First-principles data

AgCuHgSnS$_4$ in I$\bar{4}$, (100) plane strained biaxially by +1.5%, remaining dimensions unchanged by DFT-PBEsol -> elastic strain energy 4.294 meV/atom, mean in-plane stress (negative in compression) 1.990 GPa